Computed values

Fe3Pd3Pt2 (P-4m2, #115), +4.5% biaxial strain in the (001) plane by EAM (force field) -> E(ε) − E(0) 16.83 meV atom⁻¹, avg. in-plane stress (+ = tension) 3.288 GPa